r2SCAN+rVV10 gives a vacuum-separated HfO2 (001) slab containing 2 cation planes and constructed from the non-centrosymmetric orthorhombic structure (space group Pca2_1) (polar axis c, with 2 H2O taken up on each face per 26 Å² cell) (remark: the same calculation in HSE06 missed its lab check; it may have no barrier to the lower form; sensitive to the arrangement of H; only metastable; the k-mesh can miss a band edge) an ionisation energy (from the bulk band edge, polarization's positive face) of 5.48 eV and an ionisation energy (from the bulk band edge, polarization's negative face) of 5.87 eV. r2SCAN+rVV10 gives a free-standing (001) film of 6 cation layers cut from antipolar orthorhombic (Pbca) ZrO2 (indexed on a 10.1 × 5.3 × 5.1 Å cell, with 2 × (O replaced by NH) on each face per 53 Å² cell) (remark: the same calculation in HSE06 missed its lab check; sensitive to the arrangement of H; the k-mesh can miss a band edge) an ionisation energy (from the bulk band edge, mean of both faces) of 7.07 eV.